Calculated properties

B2NP in P3m1, (11-20) surface, 10.1 Å film / DFT-r2SCAN / computed minimum vertical band gap: 1.061 eV
Ru4Co2Cu2Al7 in Cm / DFT-PBEsol / a-axis lattice constant: 14.50 angstrom / lattice constant b: 3.017 angstrom / c-axis lattice parameter: 9.099 angstrom / angle between the a and c axes of the conventional cell: 102.0 degrees
Zr3TiO8 in C222 / MACE-MPA-0 (machine-learned potential) / bulk modulus B: 159 GPa
Ruddlesden–Popper potassium tetrafluoronickelate, substitutional Cu impurity at the Ni site, 1 in every 4 substituted / DFT-PBE / substitution energy: 0.71 eV
beta-gallium(III) oxide, (001) face, 11.3 Å thin film / HSE06@PBE / VBM depth below vacuum: 8.17 eV
ordered Sn0.125Ge0.25Si0.625 in Amm2 / PET-OMat-S (machine-learned potential) / formation energy from the elements: 0.07 eV per atom
MnFe6 in C2/m / MEAM (force field) / cell volume per atom: 11.9 Å³/atom
CoFe, thin (010)-oriented layer, ≈10-Å-thick layer, film plane {110} in the underlying cubic frame, outermost Fe exchanged for W / DFT-PBEsol / vacuum work function: 4.92 eV
TiMo2S4 in C2/m, (010) face, 6.3 Å thin film / DFT-PBEsol / vacuum work function: 4.80 eV
gallium niobate (GaNbO4) in I-4m2, (100) face, 7.6 Å thin film / DFT-PBEsol / VBM depth below vacuum: 7.22 eV
rock-salt HfN in Fm-3m, (001) surface, 6.7 Å film / PET-OMAD-S (machine-learned potential) / specific surface energy: 1.40 J/m²
NaLiTaNbO6 in R3, neutral vacant Li site, calculated in a cell of 40 atoms / DFT-r2SCAN / net μ_spin per cell: 0.998 μB / maximum local spin moment: 0.089 μB